Calculated properties

Calculations on GeAs (R3m) (at 600 K) with r²SCAN+rVV10 yield a lattice thermal conductivity (a) of 20 W/(m K), a lattice thermal conductivity (b) of 20 W/(m K) and a lattice thermal conductivity (c) of 1.5 W/(m K).